[DFT-PBEsol] KLaZr2O6 in C2/m: ΔEf = -3.2 eV per atom
[DFT-PBEsol] Co3Pt5 in P4/mmm, palladium replacing platinum (PdPt) (site 3 of 3), 10% Pd-doped: near-Fermi-level density of states (DOS, window half-width ≈ 0.4 eV) = 1.078 states/eV per atom, spin polarization around the Fermi energy = -46.02 %, net spin magnetic moment per cell = 15.02 μB, maximum spin magnetic moment on a single atom = 1.998 μB
[PET-OMAD-S (machine-learned potential)] Sc2ZrAlSi in P4/mmm: bulk elastic modulus = 68 GPa
[DFT-PBEsol] Ni6InSb in P-6m2, neutral indium antisite on the nickel site (InNi) (site 1 of 2), 24-atom supercell: near-Fermi-level density of states (DOS, window half-width ≈ 0.4 eV) = 0.722 states/eV per atom